Computed values

GeSiO4 (C2), (001) surface, 19.0 Å film by DFT-PBE → valence band maximum below the vacuum level 8.22 eV
ordered Ge<sub>1.5</sub>Si<sub>1.5</sub>N<sub>4</sub> (R-3m), S at the N position (next to 3 Ge and 1 Si), 1 in 16 by MACE-MPA-0 (machine-learned potential) → substitutional energy 3.97 eV
ZrHfS3Se (P3m1), Bi substituting for Se, 1 in 4 by PBE+D3(BJ) → a-axis lattice constant 3.610 Å, cell length c 12.14 Å, doped-site bond distance d<sub>avg</sub>, averaged over the 3 nearest neighbours 3.093 Å, change in average atomic volume 0.915 %
ordered Sn<sub>0.5</sub>Ge<sub>0.5</sub>S<sub>0.5</sub>Te<sub>0.5</sub> (R3m), (11-20) surface plane, 4.1 Å film by DFT (LDA) → valence band maximum below the vacuum level 5.02 eV
InGaAlN<sub>3</sub> (P2<sub>1</sub>) by DFT-PBEsol → calculated band gap 1.66 eV
LiInO2 (I41/amd), (110) surface, 7.7 Å film by DFT-PBEsol → calculated E<sub>g</sub>^dir 1.615 eV
karrooite (magnesium dititanate), (001) surface plane, 15.2 Å film by DFT-PBE → specific surface energy 1.06 J/m²
HfSSe (P3m1) by DFT-r2SCAN → m<sub>e</sub>* 0.54 m_e
InAlN2 (P3m1), neutral In vacancy (site 3 of 3), 36-atom cell by DFT-PBEsol → mean outward relaxation of the nearest neighbours around the defect 0.088 Å, maximum displacement of a host atom from its unrelaxed position 0.238 Å
wurtzite zinc(II) selenide, (10-10) surface plane, 3.4 Å film by HSE06@PBE → calculated band gap 3.30 eV; vs experiment: bulk ZnSe (wurtzite, P63mc): band gap 2.8 eV
titanium monosilicide, (100)-cut slab, about 7 Å thick, with Hf for the outermost Ti by DFT (LDA) → density of electronic states g(E) within roughly 0.2 eV on either side of the Fermi level 0.517 states/eV per atom
ordered Sn<sub>0.5</sub>Si<sub>0.5</sub>STe<sub>0.25</sub>Se<sub>0.75</sub>, atomically thin sheet by DFT-PBE → average nearest-neighbour interatomic distance 2.465 Å, thickness t measured between outermost atomic centres 3.262 Å, a-axis lattice constant 7.097 Å, b-axis lattice constant 12.85 Å, mean nearest-neighbour (NN) distance of selenium for a coordination number of 3 2.597 Å, mean nearest-neighbour (NN) distance of tellurium for a coordination number of 3 2.826 Å
L10 PdPt (P4/mmm), neutral O interstitial, 32-atom cell, Pt-rich by optB86b-vdW (remark: doubtful: it includes the strain energy of another functional's geometry) → defect formation energy 1.13 eV
ordered ZnS<sub>0.5</sub>Se<sub>0.5</sub> (P-4m2), Bi at the Se position, under -0.8% of biaxial strain in the (001) plane, 1 in 8 by DFT-PBEsol (remark: doubtful: the moment doesn't fit the electron count, so bands are partly filled on this k-mesh) → net spin magnetisation per cell 0.554 Bohr magnetons, largest atomic spin magnetic moment 0.141 Bohr magnetons
Sb2SeSTe (P2/m, #10), 2D form, 3 layers by HSE06@PBE → calculated E<sub>g</sub>^dir 0.920 eV
Cu<sub>2</sub>Zn (C2/m), (100) surface plane, 7.9 Å film by DFT (LDA) (remark: doubtful: it includes the strain energy of another functional's geometry) → specific surface energy 1.68 J/m²
ordered Cd<sub>0.2</sub>Zn<sub>0.8</sub>Se (R3m), (11-20) surface plane, 8.1 Å film by DFT-PBEsol → average nearest-neighbour interatomic distance 2.418 Å, geometric slab thickness excluding atomic radii 7.035 Å, minimum interatomic distance 2.383 Å
pyrite-type platinum diantimonide, (001) surface plane, 6.5 Å film by DFT-r2SCAN → conduction band minimum below the vacuum level 4.56 eV
VCr2AlO6 (R3) by PBE+U (remark: not the ground state) → largest atomic spin magnetic moment 3.062 Bohr magnetons
Si<sub>8</sub>C<sub>7</sub>Ge (Pm), As at the C position (site 5 of 7), 7.14% As by DFT-PBEsol → density of electronic states g(E) within roughly 0.4 eV on either side of the Fermi level 0.118 states/eV per atom
barium sulphite (P2<sub>1</sub>/m) by MACE-MPA-0+D3(BJ) (machine-learned potential) → atomic volume 16.9 A^3/atom
HfSeTe (P3m1), atomically thin sheet, 5 layers by PBE+D3(BJ) → cleavage energy E<sub>cl</sub> 0.45 J/m²
TiSiN2O (Cm) by DFT (LDA) (remark: doubtful: it includes the strain energy of another functional's geometry) → E<sub>form</sub> -1.95 eV/atom
Sr<sub>4</sub>Sb<sub>4</sub>Bi<sub>3</sub>P (I4mm) by DFT-r2SCAN → E<sub>form</sub> -0.60 eV/atom